| Formula | Case | Method | Remark | Result |
|---|---|---|---|---|
| hexagonal lanthanum sesquioxide | lanthanum-site vacancy next to a fluorine dopant on an oxygen site, charge -3, spin 1/2, on the O site with 4 La at a mean 2.39 Å, about Cs symmetry, nucleus: O with 4 La at 2.33 to 2.43 Å, 2.43 Å from the atom with the most spin, mean of 2 alike | hybrid DFT (HSE06) | - | ¹⁷O A-tensor eigenvalue of smallest magnitude 1.52 MHz; oxygen-17 hyperfine interaction tensor eigenvalue with the middle absolute value 1.66 MHz; principal component of A(¹⁷O) with the largest absolute value -9.75 MHz; core contribution to the ¹⁷O Fermi contact term 2.66 MHz |
| Si0.5Ge0.5(100) slab with one Si-bound OH and one Ge-bound H per dimer, alternating between the two sides of the row | N atom (in C8H25HfN4; bonded to 2 C and Hf; one of 3 alike) of reacted Hf(NMe2)4 (turned into C8H25HfN4 (with H from the slab, on O)), coverage 0.82 per nm² | r2SCAN+rVV10 | one random arrangement of the alloy; other products may be lower | distance from N to its nearest bonded C neighbour 1.44 Å; d_max(N–C) 1.45 Å; bond distance R(N–Hf) 2.04 Å; vertical position with respect to the top non-H surface atom prior to adsorption 2.8 Å |